When the third transition state in the aqueous cleavage of the Si-Si bond of Si(SiH3)2(OH)-SiH3 (a cluster model of silicon) by water (6 further explicit waters, in pure water, associative path; at this point: H transfer) is calculated with B3LYP-D4/C-PCM, the Si(central)–Si(leaving) bond length is 4.058 Å and the magnitude of the imaginary vibrational frequency is 958 cm-1.
We ran B3LYP-D4/C-PCM on aqueous SiH2(OH)-SiH2SiH3 (before any attack on the bond shown by the dash) and found that its Si(central)–Si(leaving) bond length is 2.351 Å.
We ran B3LYP-D4/C-PCM on the second intermediate in the aqueous cleavage of the Si-Si bond of Si(AsH2)(SiH3)(OH)-SiH3 (a cluster model of silicon with arsenic) by HF2⁻ (3 further explicit waters, etchant at 1 mol/L, associative path; at this point: with the bond broken and a new group on the center) and found that its Si(central)–Si(leaving) bond length is 4.078 Å, its Si–F bond distance (new bond) is 1.645 Å and its bond angle between the newly attached and departing groups is 106 deg.
When the second transition state in the aqueous oxidation of the Si-Si bond of SiH2(OH)-SiH3 (a cluster model of silicon) by HO2⁻ (3 further explicit waters, etchant at 1 mol/L, multistep oxidation; at this point: Si-O forms, Si-Si breaks, O-O breaks and H transfer) is calculated with B3LYP-D4/C-PCM, the Si(central)–Si(leaving) bond length is 2.482 Å and the magnitude of the imaginary vibrational frequency is 394 cm-1.
When the first transition state in the aqueous cleavage of the Si-Si bond of SiF-Si at a corner of a ten-atom cage cut from silicon and capped with H, as on a (111) face (a cluster model of silicon) by HF2⁻ (3 further explicit waters, etchant at 1 mol/L, associative path; at this point: Si-F forms) is calculated with B3LYP-D4/C-PCM, the Si(central)–Si(leaving) bond length is 2.349 Å, the magnitude of the imaginary vibrational frequency is 95 cm-1, the silicon–fluorine separation along the forming bond is 2.149 Å and the angle between the forming bond and the leaving-group bond is 85 deg.
When the first transition state in the aqueous cleavage of the Si-Si bond of SiHF-Si on an edge of a ten-atom cage cut from silicon and capped with H, as on a (100) face (a cluster model of silicon) by HF (3 further explicit waters, etchant at 1 mol/L, associative path; at this point: Si-F forms and H transfer) is calculated with B3LYP-D4/C-PCM, the Si(central)–Si(leaving) bond length is 2.347 Å, the magnitude of the imaginary vibrational frequency is 134 cm-1, the silicon–fluorine separation along the forming bond is 2.325 Å and the angle between the forming bond and the leaving-group bond is 84 deg.
When the second intermediate in the aqueous cleavage of the Si-Si bond of SiH(OSiH3)2-SiH3 (a cluster model of silicon's native oxide) by F⁻ (3 further explicit waters, etchant at 1 mol/L, associative path; at this point: with the bond broken and a new group on the center) is calculated with B3LYP-D4/C-PCM, the Si(central)–Si(leaving) bond length is 3.759 Å, the Si–F bond distance (new bond) is 1.617 Å and the bond angle between the newly attached and departing groups is 159 deg.
We ran B3LYP-D4/C-PCM on the intermediate in the aqueous cleavage of the Si-Si bond of SiH-Si at a corner of a ten-atom cage cut from silicon and capped with H, as on a (111) face (a cluster model of silicon) by OH⁻ (3 further explicit waters, etchant at 1 mol/L, direct path with no adduct; at this point: with the bond broken and a new group on the center) and found that its Si(central)–Si(leaving) bond length is 2.933 Å, its Si–O bond distance (new bond) is 1.739 Å and its bond angle between the newly attached and departing groups is 173 deg.
When the transition state in the aqueous cleavage of the Si-Si bond of Si(SiH3)(OH)2-SiH3 (a cluster model of silicon) by HCl (3 further explicit waters, etchant at 1 mol/L, its parts already together, direct path with no adduct; at this point: Si-Cl forms, Si-Si breaks and 3 H transfers) is calculated with B3LYP-D4/C-PCM, the Si(central)–Si(leaving) bond length is 3.450 Å, the magnitude of the imaginary vibrational frequency is 36 cm-1, the silicon–chlorine separation along the forming bond is 2.092 Å and the angle between the forming bond and the leaving-group bond is 172 deg.
We ran B3LYP-D4/C-PCM on the first intermediate in the aqueous cleavage of the Si-Si bond of SiF2-Si on an edge of a ten-atom cage cut from silicon and capped with H, as on a (100) face (a cluster model of silicon) by water (3 further explicit waters, in pure water, associative path; at this point: adduct) and found that its Si(central)–Si(leaving) bond length is 2.359 Å, its Si–O bond distance (new bond) is 1.716 Å and its bond angle between the newly attached and departing groups is 121 deg.
When the first transition state in the aqueous oxidation of the Si-Si bond of Si(OH)3-SiH3 (a cluster model of silicon) by peracetic acid (3 further explicit waters, etchant at 1 mol/L, multistep oxidation; at this point: Si-O forms) is calculated with B3LYP-D4/C-PCM, the Si(central)–Si(leaving) bond length is 2.339 Å, the magnitude of the imaginary vibrational frequency is 112 cm-1, the silicon–oxygen separation along the forming bond is 2.361 Å and the angle between the forming bond and the leaving-group bond is 85 deg.
We ran B3LYP-D4/C-PCM on the second transition state in the aqueous oxidation of the Si-Si bond of SiH2(OH)-SiH2CH3 (a cluster model of carbon-doped silicon) by H2O2 (3 further explicit waters, etchant at 1 mol/L, multistep oxidation; at this point: Si-O forms, Si-Si breaks, O-O breaks and H transfer) and found that its Si(central)–Si(leaving) bond length is 2.417 Å and its magnitude of the imaginary vibrational frequency is 468 cm-1.
We ran B3LYP-D4/C-PCM on the third transition state in the aqueous cleavage of the Si-Si bond of Si(SiH3)2(OH)-SiH3 (a cluster model of silicon) by OH⁻ (1 further explicit water, etchant at 1 mol/L, associative path; at this point: H transfer) and found that its Si(central)–Si(leaving) bond length is 3.947 Å and its magnitude of the imaginary vibrational frequency is 1202 cm-1.
When the second transition state in the aqueous oxidation of the Si-Si bond of Si(OH)3-SiH3 (a cluster model of silicon) by H2O2 with H3O⁺ (3 further explicit waters, etchant at 1 mol/L, its parts already together, multistep oxidation; at this point: Si-O forms, Si-Si breaks, O-O breaks and 2 H transfers) is calculated with B3LYP-D4/C-PCM, the Si(central)–Si(leaving) bond length is 2.457 Å and the magnitude of the imaginary vibrational frequency is 371 cm-1.
When the second intermediate in the aqueous cleavage of the Si-Si bond of SiH(GeH3)(SiH3)-SiH3 (a cluster model of SiGe) by F⁻ (3 further explicit waters, etchant at 1 mol/L, associative path; at this point: with the bond broken and a new group on the center) is calculated with B3LYP-D4/C-PCM, the Si(central)–Si(leaving) bond length is 4.532 Å, the Si–F bond distance (new bond) is 1.683 Å and the bond angle between the newly attached and departing groups is 131 deg.
When the third transition state in the aqueous cleavage of the Si-Si bond of SiH2(OH)-Si(OH)3 (a cluster model of silicon) by OH⁻ (3 further explicit waters, etchant at 1 mol/L, associative path; at this point: H transfer) is calculated with B3LYP-D4/C-PCM, the Si(central)–Si(leaving) bond length is 3.855 Å and the magnitude of the imaginary vibrational frequency is 792 cm-1.
When the second intermediate in the aqueous cleavage of the Si-Si bond of SiH-Si across the dimer of a nine-atom cage cut from Si(100) and capped with H (a cluster model of silicon) by F⁻ (3 further explicit waters, etchant at 1 mol/L, associative path; at this point: with the bond broken and a new group on the center) is calculated with B3LYP-D4/C-PCM, the Si(central)–Si(leaving) bond length is 3.945 Å, the Si–F bond distance (new bond) is 1.662 Å and the bond angle between the newly attached and departing groups is 169 deg.
When aqueous SiF-Si under the dimer of a nine-atom cage cut from Si(100) and capped with H (before any attack on the bond shown by the dash) is calculated with B3LYP-D4/C-PCM, the Si(central)–Si(leaving) bond length is 2.354 Å.
When the second transition state in the aqueous cleavage of the Si-Si bond of Si(SiH3)2(OH)-SiH3 (a cluster model of silicon) by OH⁻ (3 further explicit waters, etchant at 1 mol/L, associative path; at this point: Si-Si breaks) is calculated with B3LYP-D4/C-PCM, the Si(central)–Si(leaving) bond length is 3.716 Å and the magnitude of the imaginary vibrational frequency is 35 cm-1.
When the third transition state in the aqueous cleavage of the Si-Si bond of SiH2(OH)-SiH3 (a cluster model of silicon) by F⁻ (3 further explicit waters, etchant at 1 mol/L, associative path; at this point: H transfer) is calculated with B3LYP-D4/C-PCM, the Si(central)–Si(leaving) bond length is 4.084 Å and the magnitude of the imaginary vibrational frequency is 763 cm-1.
We ran B3LYP-D4/C-PCM on the second transition state in the aqueous oxidation of the Si-Si bond of Si(SiH3)2(OH)-SiH3 (a cluster model of silicon) by HO2⁻ (3 further explicit waters, etchant at 1 mol/L, multistep oxidation; at this point: Si-O forms, Si-Si breaks, O-O breaks and H transfer) and found that its Si(central)–Si(leaving) bond length is 2.516 Å and its magnitude of the imaginary vibrational frequency is 340 cm-1.
When the intermediate in the aqueous cleavage of the Si-Si bond of Si(SiH3)2(OH)-SiH3 (a cluster model of silicon) by HF2⁻ (6 further explicit waters, etchant at 1 mol/L, associative path; at this point: adduct) is calculated with B3LYP-D4/C-PCM, the Si(central)–Si(leaving) bond length is 2.452 Å, the Si–F bond distance (new bond) is 1.881 Å and the bond angle between the newly attached and departing groups is 179 deg.
When the second transition state in the aqueous cleavage of the Si-Si bond of SiH(OSiH3)2-SiH3 (a cluster model of silicon's native oxide) by HF (3 further explicit waters, etchant at 1 mol/L, associative path; at this point: Si-Si breaks) is calculated with B3LYP-D4/C-PCM, the Si(central)–Si(leaving) bond length is 2.860 Å and the magnitude of the imaginary vibrational frequency is 72 cm-1.
When the first intermediate in the aqueous cleavage of the Si-Si bond of Si(SiH3)2(OH)-SiH3 (a cluster model of silicon) by HF (6 further explicit waters, etchant at 1 mol/L, associative path; at this point: adduct) is calculated with B3LYP-D4/C-PCM, the Si(central)–Si(leaving) bond length is 2.439 Å, the Si–F bond distance (new bond) is 1.930 Å and the bond angle between the newly attached and departing groups is 177 deg.
When the gas-phase reaction between RuO4 and Si2H6 yielding the addition product RuO2(SiH3O)2 is calculated with ωB97X-D3(BJ), the product-state d_Si–Si of the scissile bond after cleavage is 4.26 Å, the Mayer index of the scissile Si–Si bond after cleavage, in the product is 0.00, the Si-O distance (shorter new bond in the product) is 1.67 Å, the Si-O Mayer bond order (shorter new bond in the product) is 1.00, the Si-O distance (longer new bond in the product) is 1.68 Å and the Si-O Mayer bond order (longer new bond in the product) is 0.99.
We ran B3LYP-D4/C-PCM on the second transition state in the aqueous oxidation of the Si-Si bond of Si(SiH3)(SnH3)(OH)-SiH3 (a cluster model of SiGeSn) by peracetic acid (3 further explicit waters, etchant at 1 mol/L, multistep oxidation; at this point: Si-O forms, Si-Si breaks, O-O breaks and 2 H transfers) and found that its Si(central)–Si(leaving) bond length is 2.397 Å and its magnitude of the imaginary vibrational frequency is 454 cm-1.
We ran B3LYP-D4/C-PCM on the second transition state in the aqueous cleavage of the Si-Si bond of Si(SiH3)2(OH)-SiH3 (a cluster model of silicon) by F⁻ with NH4⁺ (3 further explicit waters, etchant at 1 mol/L, its parts already together, associative path; at this point: Si-Si breaks) and found that its Si(central)–Si(leaving) bond length is 3.482 Å and its magnitude of the imaginary vibrational frequency is 83 cm-1.
When the gas-phase oxidative addition Rh(C2H4)Cp + Si2H6 → Rh(C2H4)(SiH3)2Cp is calculated with ωB97X-D3(BJ), the product-state d_Si–Si of the scissile bond after cleavage is 2.91 Å, the Mayer index of the scissile Si–Si bond after cleavage, in the product is 0.18, the d(Rh–Si) of the new bond in the product is 2.31 Å, the Rh-Si Mayer BO (bond formed, product) is 0.81 and the charge on the rhodium centre in the product by Hirshfeld partitioning is 0.27 e.
When the first transition state in the aqueous oxidation of the Si-Si bond of SiH2(OH)-Si(SiH3)3 (a cluster model of silicon) by HO2⁻ (3 further explicit waters, etchant at 1 mol/L, multistep oxidation; at this point: Si-O forms) is calculated with B3LYP-D4/C-PCM, the Si(central)–Si(leaving) bond length is 2.342 Å, the magnitude of the imaginary vibrational frequency is 83 cm-1, the silicon–oxygen separation along the forming bond is 2.442 Å and the angle between the forming bond and the leaving-group bond is 84 deg.
We ran B3LYP-D4/C-PCM on the second intermediate in the aqueous cleavage of the Si-Si bond of SiH2(OH)-Si(OH)3 (a cluster model of silicon) by HF2⁻ (3 further explicit waters, etchant at 1 mol/L, associative path; at this point: adduct) and found that its Si(central)–Si(leaving) bond length is 2.461 Å.
When the second intermediate in the aqueous cleavage of the Si-Si bond of SiH(SiH3)(OH)-SiH3 (a cluster model of silicon) by HF2⁻ (3 further explicit waters, etchant at 1 mol/L, associative path; at this point: with the bond broken and a new group on the center) is calculated with B3LYP-D4/C-PCM, the Si(central)–Si(leaving) bond length is 3.990 Å, the Si–F bond distance (new bond) is 1.640 Å and the bond angle between the newly attached and departing groups is 166 deg.
We ran ωB97X-D3(BJ) on the transition state of the gas-phase oxidative addition MoCp2 + Si2H6 → Mo(SiH3)2Cp2 (triplet path) and found that its breaking Si–Si bond length is 2.40 Å, its Mayer bond index of the cleaving Si–Si bond is 0.77, its Mo-Si distance (shorter forming bond) is 2.74 Å, its Mo-Si Mayer bond order (shorter forming bond) is 0.44, its Mo-Si distance (longer forming bond) is 3.10 Å and its Mo-Si Mayer bond order (longer forming bond) is 0.23.